First-principles data

* BeCu2SnTe4 (I-4, no. 82): DFT (PBEsol) (remark: without LO-TO splitting) top zone-centre optical mode 437 cm^-1
* Hf2Ru6C (Fm-3m, no. 225): DFT (PBEsol) (remark: without LO-TO splitting) top zone-centre optical mode 584 cm^-1
* CaB2Se4 (Cccm, no. 66): SevenNet-0 (machine-learned potential) (remark: without LO-TO splitting) top zone-centre optical mode 600 cm^-1
* HfTiNbN3 (I4mm, no. 107), at a pressure of 3 GPa: DFT (PBEsol) (remark: without LO-TO splitting) top zone-centre optical mode 643 cm^-1
* ordered Sn0.25Si0.75 (P3m1, no. 156), uniaxial strain ε = -2% along [0001]: r2SCAN meta-GGA (remark: without LO-TO splitting) top zone-centre optical mode 482 cm^-1
* LaTiPt2Zn (I-4m2), +2.25% biaxial strain in the (100) plane, other dimensions held: r2SCAN meta-GGA (remark: without LO-TO splitting) top zone-centre optical mode 208 cm^-1
* WNi8 (I4/mmm, no. 139): DFT (PBEsol) (remark: without LO-TO splitting) top zone-centre optical mode 299 cm^-1
* Cu2CdSiS4 (Pmn21, no. 31), at a pressure of 10 GPa: DFT (PBEsol) (remark: without LO-TO splitting) top zone-centre optical mode 573 cm^-1
* Ni3In (Pm-3m, no. 221): HISS (remark: without LO-TO splitting) top zone-centre optical mode 257 cm^-1
* Ti2MnB6 (R-3m, no. 166): PET-OMat-S (machine-learned potential) (remark: without LO-TO splitting) top zone-centre optical mode 926 cm^-1
* EuCuSF (P4/nmm, no. 129): DFT (PBEsol) (remark: without LO-TO splitting) top zone-centre optical mode 322 cm^-1
* Ti2VRh (P4/mmm): PET-OMat-S (machine-learned potential) (remark: without LO-TO splitting) top zone-centre optical mode 288 cm^-1
* Sn3TeSe8 (R-3m, no. 166), +2.25% [11-20]/[0001] shear strain: rVV10 (remark: without LO-TO splitting) top zone-centre optical mode 222 cm^-1
* fluorite-type CoSi2 (Fm-3m): HSE06 hybrid DFT (remark: without LO-TO splitting) top zone-centre optical mode 350 cm^-1
* VCo2Zn (P4/mmm, no. 123), +1.5% [110]/[001] shear strain: HSE06 hybrid DFT (remark: without LO-TO splitting) top zone-centre optical mode 284 cm^-1
* Sr3STe2 (I4/mmm): PET-OMat-S (machine-learned potential) (remark: without LO-TO splitting) top zone-centre optical mode 205 cm^-1
* MgZrZn (P4/nmm), +3.6% biaxial strain in the (001) plane: BEEF-vdW (remark: without LO-TO splitting) top zone-centre optical mode 252 cm^-1
* HfMoN (P4/nmm, no. 129): DFT (PBEsol) (remark: without LO-TO splitting) top zone-centre optical mode 591 cm^-1
* TiAs2S6 (R3, no. 146), (0001) in-plane biaxial strain of -1.5%: r²SCAN+D3(BJ) (remark: without LO-TO splitting) top zone-centre optical mode 422 cm^-1
* TaRu3In2 (P4/mmm): r2SCAN meta-GGA (remark: without LO-TO splitting) top zone-centre optical mode 242 cm^-1
* ZnCdP4 (Pc), +1.5% shear strain between [010] and [001]: DFT (PBEsol) (remark: without LO-TO splitting) top zone-centre optical mode 464 cm^-1
* Sr3Sc2O7 (I4/mmm, no. 139), in the Ba3Sc2O7 lattice: MACE-MPA-0 (machine-learned potential) (remark: without LO-TO splitting) top zone-centre optical mode 522 cm^-1
* Cu2ThSb2 (P-3m1, no. 164): HISS+SOC (remark: without LO-TO splitting) top zone-centre optical mode 194 cm^-1
* Cu2SnBr6 (R-3, no. 148), at a pressure of 4 GPa: optB88-vdW (remark: without LO-TO splitting) top zone-centre optical mode 221 cm^-1
* CuPtF6 (R-3, no. 148), uniaxial strain ε = -2% along [0001]: SevenNet-0 (machine-learned potential) (remark: without LO-TO splitting) top zone-centre optical mode 518 cm^-1
* ordered In0.8Al0.2P0.8Sb0.2 (Imm2, no. 44): r2SCAN meta-GGA (remark: without LO-TO splitting) top zone-centre optical mode 394 cm^-1
* Li5Cu (P4/mmm, no. 123): DFT (PBEsol) (remark: without LO-TO splitting) top zone-centre optical mode 347 cm^-1
* ZrNi6Al (P4/mmm, no. 123), at a pressure of 16 GPa: DFT (PBEsol) (remark: without LO-TO splitting) top zone-centre optical mode 381 cm^-1
* ordered Pd2In0.5Ga0.5Al2 (C2/m, no. 12), at a pressure of 6 GPa: DFT (PBEsol) (remark: without LO-TO splitting) top zone-centre optical mode 358 cm^-1
* Au2POF5 (Imm2, no. 44), in the Ag2POF5 lattice: r2SCAN meta-GGA (remark: without LO-TO splitting) top zone-centre optical mode 830 cm^-1
* Cd3Zn4S6Se (R3m, no. 160): r2SCAN meta-GGA (remark: without LO-TO splitting) top zone-centre optical mode 339 cm^-1
* CaAuLi (Imm2, no. 44), at a pressure of 1.5 GPa: HSE06 hybrid DFT (remark: without LO-TO splitting) top zone-centre optical mode 375 cm^-1